Calculated properties

Sr2Ta5Fe4Co2Sb5S2 [I-4m2] by DFT-r2SCAN => net magnetization 0.00 μB per atom